Calculated properties

TiSi in Pnma, randomly placed Ti vacancies, 12.0 per 100 lattice sites, or 24% of the Ti sites by GGA-PBEsol -> shortest distance from Ti to the nearest Ti 2.94 Å, shortest distance from Ti to the nearest Si 2.45 Å, shortest distance from Si to the nearest Si 2.30 Å
TiSi2 in No. 70, anti-site disordering, degree of long-range order η = 0.74, 1 for perfect order, 0 for a random alloy by GGA-PBEsol -> shortest distance from Ti to the nearest Ti 2.63 Å, shortest distance from Ti to the nearest Si 2.42 Å, shortest distance from Si to the nearest Si 2.34 Å